Within ωB97M-V//r2SCAN+rVV10, the etch step *OH + *OH → *O + H2O(g) (H2O forming from OH and a neighbouring OH; once the site has reacted with 2 HCl) on bare wurtzite ZnO(10-10) (1.34 nm² cell) (remark: not checked against measurements; the initial surface may have a lower form) is found to have a reaction barrier of 2.10 eV and a reverse activation barrier relative to the adsorbed products of 0.92 eV.

The etch step *Zr + *OH + HF(g) → *Zr-F + H2O(g) (HF turning OH into H2O; once the site has reacted with 1 HF) on clean (-111)-oriented slab of monoclinic ZrO2 (1.33 nm² supercell) was studied in r2SCAN+rVV10 (remark: not checked against measurements; no saddle was found; the barrier from the intact adsorbed state is unknown), where its barrier height measured from the initial state of the reaction path equals 0.00 eV and its overall energy barrier, desorption included (largest energy rise from any state to any later state) equals 0.77 eV.

Within HSE06-D3(BJ)//r2SCAN+rVV10, the reaction B2H6(g) → BH3* + BH3(g) (dissociative adsorption; one BH3 stays on the Si atom) at the two atoms of one dimer (bare Si and bare Sb) on otherwise hydrogen-terminated Si(001) 2x1 surface (2.36 nm² supercell) (remark: r2SCAN+rVV10 missed its lab check on barriers; no saddle was found; other bonds change too; the surface rearranged as it relaxed) is found to have a forward barrier from the beginning of the reaction path of 1.51 eV and an overall activation energy, largest rise from any state to a later one, with desorption included of 1.51 eV.

The etch step (*Si)2(*SiH)SiF + HF(g) + HF(g) → (*Si)2SiF2 + *SiH2 + HF(g) (HF breaking the Si-Si dimer bond, with a second HF as the proton's relay) on Si(100)-(2×1) slab fully H-capped at the dimers, one H per dimer atom (1.18 nm² supercell) was studied in HSE06-D3(BJ)//r2SCAN+rVV10 (remark: r2SCAN+rVV10 missed its lab check on barriers), where its E(TS) − E(adsorbed state) equals 1.54 eV and its ETS − E_separated reactants equals 0.91 eV.

The reaction O-H* + Si2Cl6 → O-SiCl3* + SiHCl3 on SiOCH model surface of methylated a-SiO2 (2.8 Si-CH3/nm², 1.4 OH/nm²) (surface cell area 1.45 nm²) was studied in HSE06-D3(BJ)//r2SCAN+rVV10 (remark: r2SCAN+rVV10 missed its lab check on barriers; one patch of a glass that a learned potential made; the slab may have a lower form), where its surface reaction barrier starting from the adsorbed state equals 1.58 eV and its energy of the transition state with respect to the separated reactants equals 0.87 eV.

The reaction OH* + FC6H4NH2 → C6H5FN* + H2O on amorphous HfO2 with 6.7 OH per nm² (1.19 nm² cell) was studied in HSE06-D3(BJ)//r2SCAN+rVV10 (remark: r2SCAN+rVV10 missed its lab check on barriers; a lower path may exist; one patch of a glass that a learned potential made), where its surface reaction barrier starting from the adsorbed state equals 1.09 eV and its energy of the transition state with respect to the separated reactants equals -0.45 eV.

The reaction HBpin → C6H12BO2* + H* (by C-H scission; HBpin = pinacolborane) on bare W(110) (1.13 nm² cell) was studied in RPBE//r2SCAN+rVV10 (remark: r2SCAN+rVV10 missed its lab check on barriers), where its surface reaction barrier starting from the adsorbed state equals 0.83 eV and its energy of the transition state with respect to the separated reactants equals 0.44 eV.

Within r2SCAN+rVV10, the reaction Cl* + H* → HCl(g) (recombinative desorption; both atoms leave one Ge atom) with both atoms from the first of two neighbouring top atoms that aren't dimerised (GeH-Cl and GeH-H) on otherwise H-covered 2×1 Ge(001) under an in-plane strain of +1.5% (2.64 nm² supercell) (remark: this method missed its lab check on barriers) is found to have an energy barrier of 1.93 eV and an Ea,rev (from adsorbed products) of 0.65 eV.

The reaction CH3* + H* → CH4(g) (recombinative desorption) at two neighbouring atoms of a step's edge (Si-CH3 and Ge-H) on Si(001)-(2×1) with SB steps lacking rebonded edge atoms and H passivation away from the reaction site (4.73 nm² supercell) was studied in HSE06-D3(BJ)//r2SCAN+rVV10 with a ωB97M-V cluster correction (remark: r2SCAN+rVV10 missed its lab check on barriers; a spin crossing wasn't calculated; a state with two lone dangling bonds may have a lower, spin-polarized form), where its energy barrier equals 3.00 eV.

The etch step CH3F(g) → CH3 (on 1 Al and 2 Ni) + F (on 1 Al) (CH3F breaking its C-F bond) on clean NiAl(110) (0.92 nm² supercell) was studied in rev-vdW-DF2//r2SCAN+rVV10 (remark: not checked against measurements), where its E(TS) − E(adsorbed state) equals 0.70 eV, its ETS − E_separated reactants equals 0.46 eV, its Eb,rev equals 1.92 eV and its overall activation energy, taken as the largest climb from any state to a later one equals 0.70 eV.

Within HSE06-D3(BJ)//r2SCAN+rVV10 with a CCSD(T) cluster correction, the etch step (*N)2(*NH)Si(OH) + HF(g) → (*N)(*NH)SiF(OH) + *NH (HF breaking the Si-N back bond (to *N)) on β-Si3N4(0001) with OH and NH coverages of 6.0 and 6.0 nm⁻² (cell area 1.50 nm²) (remark: r2SCAN+rVV10 missed its lab check on barriers; the surface is metastable, as it has a lower form) is found to have an E_act (adsorbed reactants → TS) of 1.36 eV, an energy of the transition state with respect to the infinitely separated reactants of 0.94 eV and an Ea (reverse) of 0.88 eV.

Within RPBE//r2SCAN+rVV10, the reaction GeH4(g) + H* → GeH3* + H2(g) (exchange with a surface group; the molecule's H atom bonds to the surface group's H atom, and the rest of the molecule stays on the surface) at a surface Al atom on H-covered AlN(0001) (H on three top atoms in four, 1.00 nm² cell) (remark: not checked against measurements) is found to have a barrier height referenced to the adsorbed state of 1.02 eV, an ETS − E(separated reactants) of 0.65 eV and an Ea,rev (from adsorbed products) of 1.14 eV.